We ran HSE06 hybrid DFT on Nb_Zr-O_i in monoclinic ZrO2 (charge 0, spin 1/2, about C1 symmetry, nucleus: Nb with 7 O at 1.92 to 2.39 Å, part of the defect, 3.72 Å from the atom with the most spin) (remark: not checked against measurements; this charge is never the stable one) and found that its ⁹³Nb quadrupolar coupling constant (CQ) is -83.1 MHz and its η is 0.56.